DFT results

ScAgS2 in No. 166 was studied in optB86b-vdW, where its average electron effective mass equals 0.38 m_0. Within DFT (r2SCAN), BaYCuSe3 in No. 63 ((001) biaxial strain, ε = -1%) is found to have an average volume per atom of 25.6 A^3/atom. Within PET-OMat-S (machine-learned potential), Mo4IrPt3 in No. 38 is found to have a shear modulus (VRH average) of 142.1 GPa, a polycrystalline Young's modulus (Hill) of 362.4 GPa, a Poisson's ratio (Voigt–Reuss–Hill average) of 0.276, a polycrystalline longitudinal sound velocity of 5.385 km s⁻¹, a polycrystalline shear wave velocity of 2.997 km s⁻¹ and a θ_D^el of 400.8 K. Within hybrid DFT (HSE06), Ba2Au2Sn in No. 71 ((100) biaxial strain, ε = +3%) (remark: without LO-TO splitting) is found to have an ω_max(Γ) of 95 1/cm.